Calculated properties

When the (10-10) surface of La3Pd2NiSn3 in P-62m (19.7 Å film) is calculated with optPBE-vdW, the work function is 3.01 eV. When a (0001) surface slab of lithium (Li) (approx. thickness 15 Å, Ag instead of the outermost Li) is calculated with AM05, the work function is 3.82 eV.